tetragonal HfZn2Ga in P4/mmm by r2SCAN meta-GGA → wavelength of the reflectance dip 660 nm, reflectivity at the dip wavelength 42 %
ScRu2Sn in P4/mmm by r2SCAN meta-GGA → wavelength of the reflectance dip 450 nm, reflectivity at the dip wavelength 42 %
monoclinic Y4PTeSe2 in P2/m by r2SCAN+rVV10 → wavelength of the reflectance dip 530 nm, reflectivity at the dip wavelength 16 %
tetragonal SrIrAl in P4/nmm by r2SCAN meta-GGA → wavelength of the reflectance dip 550 nm, reflectivity at the dip wavelength 52 %
rhombohedral Rh2PtSn4 in R-3m by r2SCAN meta-GGA → wavelength of the reflectance dip 580 nm, reflectivity at the dip wavelength 47 %
Co2PdSe4 in Fd-3m by r2SCAN meta-GGA → wavelength of the reflectance dip 440 nm, reflectivity at the dip wavelength 44 %
monoclinic Ta3Al2Si4 in C2 by r2SCAN meta-GGA → wavelength of the reflectance dip 500 nm, reflectivity at the dip wavelength 43 %
CaPdZnGe2 in I-4m2 by r2SCAN meta-GGA → wavelength of the reflectance dip 700 nm, reflectivity at the dip wavelength 40 %
LaRhGa2Si in Imm2 by r2SCAN meta-GGA → wavelength of the reflectance dip 670 nm, reflectivity at the dip wavelength 50 %
tetragonal La3ZnGa2 in P4/mmm by r2SCAN meta-GGA → wavelength of the reflectance dip 630 nm, reflectivity at the dip wavelength 56 %
HfMnRu2 in P4/mmm by r2SCAN meta-GGA → wavelength of the reflectance dip 540 nm, reflectivity at the dip wavelength 49 %
orthorhombic Ca2AuN in Cmcm by r2SCAN meta-GGA → wavelength of the reflectance dip 390 nm, reflectivity at the dip wavelength 32 %
orthorhombic LaMgGa in Pnma by r2SCAN meta-GGA → wavelength of the reflectance dip 650 nm, reflectivity at the dip wavelength 55 %
La3YSb2 in Immm by r2SCAN+rVV10 → wavelength of the reflectance dip 410 nm, reflectivity at the dip wavelength 37 %
orthorhombic Nb6MoRu5 in Immm by r2SCAN meta-GGA → wavelength of the reflectance dip 730 nm, reflectivity at the dip wavelength 56 %
monoclinic CoAlSi in P21/m by r2SCAN meta-GGA → wavelength of the reflectance dip 490 nm, reflectivity at the dip wavelength 38 %
Nb2AuIn in I4/mmm by r2SCAN meta-GGA → wavelength of the reflectance dip 620 nm, reflectivity at the dip wavelength 51 %
cubic TiRhIr6 in Fm-3m by r2SCAN meta-GGA → wavelength of the reflectance dip 660 nm, reflectivity at the dip wavelength 70 %
HfTiNiRh in F-43m by r2SCAN meta-GGA → wavelength of the reflectance dip 590 nm, reflectivity at the dip wavelength 33 %
orthorhombic MgHfB4 in Immm by r2SCAN meta-GGA → wavelength of the reflectance dip 540 nm, reflectivity at the dip wavelength 41 %
orthorhombic Li2NbO3 in Immm by r2SCAN meta-GGA → wavelength of the reflectance dip 440 nm, reflectivity at the dip wavelength 8 %
orthorhombic Hf3CBi2 in Immm by r2SCAN+rVV10 → wavelength of the reflectance dip 690 nm, reflectivity at the dip wavelength 42 %
tetragonal ordered Ca2Mg0.5Zn0.5 in P4/mmm by r2SCAN meta-GGA → wavelength of the reflectance dip 460 nm, reflectivity at the dip wavelength 50 %
tetragonal Mn2ZnGe in P4/mmm by r2SCAN meta-GGA → wavelength of the reflectance dip 440 nm, reflectivity at the dip wavelength 46 %
Cu2Al in P-3m1 by r2SCAN meta-GGA → wavelength of the reflectance dip 630 nm, reflectivity at the dip wavelength 39 %
tetragonal SrMn2Si2 in I4/mmm by r2SCAN meta-GGA → wavelength of the reflectance dip 410 nm, reflectivity at the dip wavelength 42 %
tetragonal CrRu2Zn in P4/mmm by r2SCAN meta-GGA → wavelength of the reflectance dip 520 nm, reflectivity at the dip wavelength 59 %
rhombohedral La4Ir2Te in R-3m by r2SCAN+rVV10 → wavelength of the reflectance dip 550 nm, reflectivity at the dip wavelength 30 %
monoclinic CoPtSe4 in C2/m by r2SCAN+rVV10 → wavelength of the reflectance dip 650 nm, reflectivity at the dip wavelength 46 %
tetragonal YAuGa6 in P4/mmm by r2SCAN meta-GGA → wavelength of the reflectance dip 560 nm, reflectivity at the dip wavelength 61 %
tetragonal ordered RuGe0.2Si0.8 in P4/mmm by r2SCAN meta-GGA → wavelength of the reflectance dip 660 nm, reflectivity at the dip wavelength 40 %
Ti2Pd3Au6 in C2/m by r2SCAN meta-GGA → wavelength of the reflectance dip 670 nm, reflectivity at the dip wavelength 52 %